According to HSE06 + SOC, holes in tetragonal thallium monoselenide has a largest ratio of power factor to scattering time at 300 K of 2.9 ×10¹⁰ W/(m K² s), a largest ratio of power factor to scattering time at 600 K of 7.7 ×10¹⁰ W/(m K² s) and a largest ratio of power factor to scattering time at 900 K of 13 ×10¹⁰ W/(m K² s).